First-principles data

compound, symmetry, theory, average volume per atom [Å3/atom]
Ga10GeRu12Ta3, Cmmm, r2SCAN meta-GGA, 14
La9O21PoTa2, P1, r2SCANh, 15
CsAlTa4Te4, P4/m, r2SCAN+rVV10, 30
C27HfV26, Fm-3m, r2SCAN meta-GGA, 9
MnO16Ti7, P-1, r2SCAN meta-GGA, 10
Ba2TbGaSe5, Cmc21, HSE06 hybrid DFT, 30
Al2K2O9Sb2, P-3c1, r2SCAN meta-GGA, 13
As2Nb7S14, P21, r2SCAN meta-GGA, 19
Ba3N2O12Si6, P-3, r2SCAN0, 14
As4BeMgSi2, I-4, HSE06 hybrid DFT, 21
InLiMg2O4, I-4m2, r2SCAN+rVV10, 10
C32Co8Li7O32Tl, R3m, r2SCAN meta-GGA, 17